First-principles data

Compound, Symmetry, Theory, Result
Nb2VSe6S3, P21/m, r2SCAN+D4, density 5.42 g/cm³; energy above the lowest-energy combination of other phases 65 meV per atom; total DOS at the Fermi energy 0.23 per eV per atom
Co₂Ni₆Cu₂H₅, R-3m, r2SCAN meta-GGA, density 8.47 g/cm³; energy above the lowest-energy combination of other phases 46 meV per atom; atomisation energy per atom 3.76 eV atom⁻¹; total DOS at the Fermi energy 0.50 per eV per atom
LaCmAu2, Fm-3m, r2SCAN meta-GGA, density 12.64 g/cm³; energy above the lowest-energy combination of other phases 58 meV per atom; atomisation energy per atom 4.44 eV atom⁻¹; total DOS at the Fermi energy 0.65 per eV per atom
BaTi₅Al₃, P4/mmm, r2SCAN meta-GGA, density 3.98 g/cm³; energy above the lowest-energy combination of other phases 251 meV per atom; atomisation energy per atom 4.10 eV atom⁻¹; total DOS at the Fermi energy 0.63 per eV per atom